DFT results

With hybrid DFT (HSE06), we obtain for a C vacancy near the SiO2-covered polar faces of 4H-SiC (4H-SiC(0001)/SiO2, Si face, interface 1, 1.3 Å inside the SiC, site coordination 4 Si) (remark: one site in one model; shallow levels aren't counted; the defect moves or rebonds away from this site; includes a wider rearrangement of the stack) a stable charge state in the p-type limit (EF at the top of the 4H-SiC valence band) of 2 e and a stable defect charge in the n-type limit (EF = E_CBM) of 4H-SiC of -2 e.